bond-breaking step that turns adsorbed Hf(NH)Cl₃ into adsorbed Hf(NH)Cl₂ plus chlorine adatom on Hf/N-terminated HfN(100)
functional: rev-vdW-DF2
r(Hf···Cl) of the scissile bond in the transition structure: 4.09 angstrom
magnitude of the imaginary frequency at the transition state in the rigid-slab approximation: 39 cm⁻¹
Bader charge on the adsorbate in the transition state (net): -1.29 e
zero-point energy contribution to the forward activation barrier: -0.02 eV